DFT results

When the Ba-Mg-Pd compound Ba₂Mg₃Pd₂ in C2/m is calculated with r2SCAN, the stiffness matrix element C11 is 53.8 GPa, the stiffness matrix element C12 is 23.9 GPa, the stiffness matrix element C13 is 20.2 GPa, the stiffness matrix element C22 is 60.6 GPa, the stiffness matrix element C23 is 35.5 GPa and the stiffness matrix element C33 is 52.6 GPa.
We ran r2SCAN on AgSnIrS₃ (silver tin iridium sulfide) in Cmcm and found that its stiffness matrix element C11 is 131 GPa, its stiffness matrix element C12 is 47.7 GPa, its stiffness matrix element C13 is 44.7 GPa, its stiffness matrix element C22 is 97.8 GPa, its stiffness matrix element C23 is 74.2 GPa and its stiffness matrix element C33 is 170 GPa.